r2SCAN predicts that S at the Σ5 (310)[001] symmetric tilt grain boundary in fcc Au (substituting on the most compressed Au site, one solute atom per 0.54 nm²) (remark: this method missed its lab check) has an E_seg vs. substitutional solute in bulk Au (E_seg < 0: segregation favored) of -0.34 eV.